DFT results

compound & space group & case & method & remark & result \\
\hline
RhCu5 & Cmmm & (100) surface, 5.5 Å film & HSE06 & doubtful: it includes the strain energy of another functional's geometry & E$_{surf}$ 1.63 J/m^2 \\
Sc4NS & C2/m & - & HSE06 & doubtful: it includes the strain energy of another functional's geometry & enthalpy of formation -1.33 eV atom⁻¹ \\